Simulation summary

Calculations on LaZrCo2Ge2 in P-3m1 with HSE (remark: doubtful: it includes the strain energy of another functional's geometry) yield a formation energy per atom of -0.52 eV per atom.